* Zn3HfTaN5 [#4]: r²SCAN net magnetization 0.00 μB per atom
* PtSbAs [#29], temperature: 300: r²SCAN r2SCAN-BTE phonon thermal conductivity at 300 K, maximised over all directions 17.86 W m⁻¹ K⁻¹, isotropic average of the lattice thermal conductivity tensor at 300 K without isotopic disorder (phonon Boltzmann equation, r2SCAN meta-GGA) 17.60 W m⁻¹ K⁻¹, four-phonon contribution to the total scattering rate of heat-carrying phonons at 300 K (BTE, r2SCAN) 2.6 %, phonon MFP at 50% of cumulative κL at 300 K from the Boltzmann transport equation with r2SCAN 137.7 nm, κph,a (300 K, r2SCAN BTE) 17.49 W m⁻¹ K⁻¹, r2SCAN lattice thermal conductivity κL in the b direction at 300 K from the phonon Boltzmann equation 17.04 W m⁻¹ K⁻¹
* CaMg [#221], spin-orbit: if heavy: r²SCAN ρph(300 K) along the best-conducting direction (r2SCAN, SOC-corrected where applicable) 8.22 uOhm cm, resistivity anisotropy ρ_max/ρ_min (r2SCAN, with any spin-orbit correction) 1.00, phonon-limited resistivity at 77 K from the Ziman formula (r2SCAN, including any spin-orbit correction) 1.35 uOhm cm, phonon-limited TCR at 300 K (r2SCAN, including any SOC correction) 0.358 % per K, electron Drude lifetime τD at T = 300 K from r2SCAN, with spin–orbit correction if any 16.4 fs, r²SCAN intraband plasma frequency with spin-orbit coupling correction, if any 6.02 eV
* RbAu (rubidium auride) [#225], carriers: holes: PBEsol, with the gap widened to HSE06's electronic dielectric constant with a scissor shift to the HSE06 band gap 3.9, ε_static (Eg widened to the HSE06 value) 6.4
* Zr6Re2Os [Cmcm], (010) surface: r²SCAN WF 2.93 eV
* CdV4O11 [#12]: HSE06 calculated lowest direct bandgap 3.24 eV
* Cu6Cr3RhMo4O24 [#15]: r²SCAN bulk elastic modulus 224 GPa
* SrCdTaN3 [#9]: HSE06 electronic contribution to the dielectric constant 5.23, minimum optical phonon frequency at q = 0 85 cm^-1, maximum zone-center phonon frequency with LO-TO splitting 897 cm^-1
* Co3Ni [#221], (211) facet: r²SCAN surface energy γ 2.63 J/m2
* Ge3N4 (germanium nitride) [#31], (010) facet: r²SCAN surface energy γ 1.00 J/m2
* Ge4SeS7 [#15]: optB86b-vdW cell volume per atom 25.1 Å3/atom
* PbZrO3 (PZO) [#38]: r2SCANh net magnetization 0.00 μB per atom
* Ba8AgP5 [#82]: r2SCAN+rVV10 E_form -1.16 eV atom⁻¹
* Mn7CoBi4Sb4 [#12]: r²SCAN E_form -0.10 eV atom⁻¹
* Be8GeSi2As2Se7 [#115]: HSE06 calculated band-gap energy 1.72 eV
* W2O3(PO4)2 [#166]: r2SCAN+U cell volume per atom 12.5 Å3/atom
* LiGa2SbTe2 [#119], start: r²SCAN, carriers: holes: G0W0 from r2SCAN single-shot GW effective mass of holes in the lightest direction 0.34 m_e, G₀W₀ quasiparticle hole mass in the direction of largest mass 0.79 m_e, assured hole density-of-states effective mass (G0W0) 0.37 m_e, G₀W₀ valence-band complexity factor 0.8, assured Nv*K* for holes from single-shot GW 0.8
* NiPS3 (nickel phosphorus trisulfide) [#12]: r2SCAN+rVV10 net magnetization 0.00 μB per atom
* NaPbP [P63mc], (10-10) surface: r2SCAN+rVV10 WF 3.26 eV
* SnGeTe2 [P63mc]: perturbation theory (r2SCAN) ε_inf specified in the AMSET settings 17.4
* Cd4TeSe3 [#25]: r2SCAN+rVV10 mass per unit volume 5.66 g/cm³, ΔE vs. competing phases 8 meV atom⁻¹, cohesive energy 2.66 eV atom⁻¹
* Ca3Mg2Al4Si4P2 [#164]: r²SCAN bulk elastic modulus 65 GPa
* AcCd2 [#191]: r²SCAN (remark: the magnetic order is undecided) net magnetization 0.03 μB per atom
* Hf2TiPt3Zn3 [#62]: r2SCAN, with independent particles Im(ñ) of the film at 193 nm 2.16, n_film(193 nm) 1.63, absorber thickness for OD = 3 at λ = 193 nm 50 nm
* Mg5Hg3 [#193]: r²SCAN bulk elastic modulus 47 GPa
* BiMgCdAlTe2 [#44]: r2SCAN+rVV10 calculated band-gap energy 0.27 eV
* Ge2MoN4 [#194]: r²SCAN bulk elastic modulus 100 GPa
* CaPtBi [F-43m]: r²SCAN mass per unit volume 9.58 g/cm³, ΔE vs. competing phases 30 meV atom⁻¹, cohesive energy 4.19 eV atom⁻¹, DOS at the Fermi level 0.64 per eV per atom
* SrMgZnN2 [#12]: r²SCAN net magnetization 0.00 μB per atom
* In2BiAs2 [#187], (0001) facet: r2SCAN+rVV10 surface energy γ 0.51 J/m2
* CuTa2O6 (copper(II) tantalate) [#14], temperature: 300: Boltzmann equation in PET-OMat, on a structure that the potential relaxed and DFT didn't isotropic average of the lattice thermal conductivity κl at 300 K from MLP-based BTE calculations 3.48 W m⁻¹ K⁻¹, lattice thermal conductivity along the most conductive direction at 300 K from the Boltzmann transport equation with a machine-learned potential 3.81 W m⁻¹ K⁻¹, smallest eigenvalue of κ_lat (ML potential, phonon BTE, T = 300 K) 2.89 W m⁻¹ K⁻¹, κph anisotropy ratio (max/min, 300 K, MLFF + BTE) 1.32, Tr(κL)/3 of the isotope-pure crystal at 300 K from the phonon Boltzmann equation with an ML interatomic potential 3.49 W m⁻¹ K⁻¹, phonon ⟨Γ/ω⟩ at 300 K (MLIP, BTE) 3.79 %
* Bi7Pt10O24 [#1]: PBEsol cell volume per atom 13.0 Å3/atom